formula  method  remark  log10(k∞/s⁻¹) at 200 °C  log10(k∞/s⁻¹) at 300 °C  log10(k∞/s⁻¹) at 400 °C
gas-phase reaction MoEt4 → MoHEt3 + C2H4  transition-state theory on r2SCAN-D4//PBE0-D3(BJ)  not checked against measurements  -5.2  -2.2  0.0
the gas-phase reaction AlCl2(NHiPr) → AlCl2(NH2) + propene  transition-state theory on ωB97M-V//PBE0-D3(BJ)  not checked against measurements  -21.5  -15.4  -11.0
the gas-phase reaction TaF4(OiPr) → TaF4(OH) + propene  transition-state theory on ωB97M-V//PBE0-D3(BJ)  not checked against measurements  -7.0  -3.5  -1.0
gas-phase reaction BiH2Cl → BiH + HCl  transition-state theory on ωB97M(2)//ωB97M-V  not checked against measurements; the products need a change of spin  -2.6  0.3  2.3
gas-phase reaction Ti(NMe2)3(NiPr2) → TiH(NMe2)3 + iPrN=CMe2  transition-state theory on r2SCAN-D4//PBE0-D3(BJ)  not checked against measurements  -6.4  -3.0  -0.6
gas-phase reaction InH2(NiPr2) → InH + HNiPr2  transition-state theory on CCSD(T)//PBE0-D3(BJ)  not checked against measurements  -7.9  -4.2  -1.6
gas-phase reaction GaCl2(NiPr2) → GaHCl2 + iPrN=CMe2  transition-state theory on r2SCAN-D4//PBE0-D3(BJ)  not checked against measurements  -1.6  1.0  2.9
gas-phase reaction Hf(OiPr)4 → Hf(OH)(OiPr)3 + propene  transition-state theory on ωB97M-V//PBE0-D3(BJ)  not checked against measurements  -16.1  -10.8  -7.1
gas-phase reaction W(NEtMe)5 → W(NHMe)(NEtMe)4 + C2H4  transition-state theory on PBE0-D3(BJ)  not checked against measurements  -12.3  -7.8  -4.7
gas-phase reaction ZrEt(OMe)3 → ZrH(OMe)3 + C2H4  transition-state theory on ωB97M(2)//PBE0-D3(BJ)  not checked against measurements  -3.1  -0.4  1.6
gas-phase reaction Hf(iBu)Cl3 → HfHCl3 + Me2C=CH2  transition-state theory on CCSD(T)//PBE0-D3(BJ)  not checked against measurements; the saddle lies below the separated products  0.8  3.0  4.6
the gas-phase reaction GeH3(SH) → GeH2 + H2S  transition-state theory on ωB97M(2)//PBE0-D3(BJ)  not checked against measurements  -10.4  -6.2  -3.2
gas-phase reaction SeHI → Se + HI  transition-state theory on ωB97M(2)//PBE0-D3(BJ)  not checked against measurements; the products need a change of spin  -11.2  -6.9  -3.8
gas-phase reaction InH2Cl → InH + HCl  transition-state theory on ωB97M(2)//PBE0-D3(BJ)  not checked against measurements  -8.1  -4.3  -1.6
gas-phase reaction InMe2(NEtMe) → InMe2(NHMe) + C2H4  transition-state theory on r2SCAN-D4//PBE0-D3(BJ)  not checked against measurements  -14.3  -9.5  -6.0
gas-phase reaction SiH3Et → SiH2 + C2H6  transition-state theory on ωB97M-V//PBE0-D3(BJ)  not checked against measurements  -18.8  -13.1  -9.1